Simulation summary

Compound & Space group & Method & Result \\
\hline
Rb2Mg7Mo12O32 & R-3m & r²SCAN & density 5.22 g/cm³; energy above competing phases 52 meV/atom; cohesive energy 5.58 eV/atom; states at Fermi level 0.37 per eV per atom \\
HfTi14Sn4TcO40 & P-1 & r²SCAN & density 5.22 g/cm³; energy above competing phases 32 meV/atom; cohesive energy 6.36 eV/atom \\
Ba2LaCu4 & R-3m & r²SCAN+rVV10 & density 5.60 g/cm³; energy above competing phases 12 meV/atom; cohesive energy 3.69 eV/atom; states at Fermi level 0.63 per eV per atom \\
hexagonal Sb2Te & P-3m1 & r²SCAN+rVV10 & density 6.46 g/cm³; cohesive energy 2.77 eV/atom; states at Fermi level 0.05 per eV per atom \\